First-principles data

According to r²SCAN+rVV10, amorphous 61Ta2O5-29.5Y2O3-9.5TiO2 (mol%) (remark: a learned potential made the glass) has a material density of 6.89 g/cc. At the r²SCAN+rVV10 level, amorphous Sb38Ge32Se30 (remark: a learned potential made the glass) shows a material density of 5.418 g/cc, an E of 33.133 GPa, a mean coordination of 3.117, a mean nearest-neighbour bond distance of 2.639 Å and a formation energy of -0.001 eV/atom. According to r²SCAN+rVV10, amorphous 42.9Ta2O5-57.1SiO2 (mol%) (remark: a learned potential made the glass; this method failed its lab check; its conductivities tend to be low) has an Allen-Feldman thermal conductivity at 100 K of 0.339 W/m·K, an Allen-Feldman thermal conductivity at 150 K of 0.449 W/m·K, an Allen-Feldman thermal conductivity at 200 K of 0.526 W/m·K, an Allen-Feldman thermal conductivity at 250 K of 0.584 W/m·K, an Allen-Feldman thermal conductivity at 400 K of 0.691 W/m·K and an Allen-Feldman thermal conductivity at 500 K of 0.731 W/m·K. At the DFT (r2SCAN) level, Fe60B32Y8 glass (remark: a learned potential made the glass) shows a harmonic cV at 500 K of 0.524 J g⁻¹ K⁻¹ and a harmonic cV at 600 K of 0.536 J g⁻¹ K⁻¹. According to DFT (r2SCAN), Zr74B17Si9 glass (remark: a learned potential made the glass; this method failed its lab check) has a κ_total at 300 K of 4.47 W/m·K, an electron thermal conductivity at 300 K of 3.92 W/m·K and a lattice component of the thermal conductivity at 300 K of 0.55 W/m·K. According to r²SCAN+rVV10, amorphous 30.1Ta2O5-60.1ZrO2-9.8Y2O3 (mol%) (remark: a learned potential made the glass) has a dielectric constant (electronic part) of 4.44 and an ε_static of 20.6. According to r²SCAN+rVV10, amorphous 57ZrO2·43HfO2 (remark: a learned potential made the glass) has a mean Z*_Hf of 5.07 e, a mean Z*_O of -2.56 e and a mean Z*_Zr of 5.17 e. According to r²SCAN+rVV10, amorphous 40.2ZnO-14.9In2O3-29.9SiO2-14.9HfO2 (mol%) (remark: a learned potential made the glass) has a mean Z*_Hf of 4.75 e, a mean Z*_In of 3.23 e, a mean Z*_O of -2.02 e, a mean Z*_Si of 3.29 e and a mean Z*_Zn of 2.17 e. At the DFT (r2SCAN) level, Zr29Y27Cu22Ti22 glass (remark: a learned potential made the glass) shows a harmonic cV at 100 K of 0.241 J g⁻¹ K⁻¹, a harmonic cV at 150 K of 0.285 J g⁻¹ K⁻¹, a harmonic cV at 200 K of 0.304 J g⁻¹ K⁻¹, a harmonic cV at 250 K of 0.314 J g⁻¹ K⁻¹, a harmonic cV at 300 K of 0.319 J g⁻¹ K⁻¹ and a harmonic cV at 400 K of 0.325 J g⁻¹ K⁻¹. At the r²SCAN+rVV10 level, amorphous C52Si48 at 2.216 g/cm³ (remark: a learned potential made the glass) shows an E of 175.834 GPa, a mean nearest-neighbour bond distance of 1.903 Å, a formation energy of 0.394 eV/atom and a mean normal stress (positive in compression) of -7.793 GPa. At the r²SCAN+rVV10 level, amorphous Al73La27 oxynitride with 17% N (remark: a learned potential made the glass) shows a Cahill–Pohl κ_min at 300 K of 1.1 W/m·K, a Cahill minimum lattice thermal conductivity κ_min at high temperature of 1.3 W/m·K, a longitudinal sound velocity vl of 6.18 km/s and a vT of 3.27 km/s. According to r²SCAN+rVV10, amorphous 40.8La2O3-59.2BaO (mol%) (remark: a learned potential made the glass) has a harmonic cV at 500 K of 0.343 J g⁻¹ K⁻¹ and a harmonic cV at 600 K of 0.348 J g⁻¹ K⁻¹.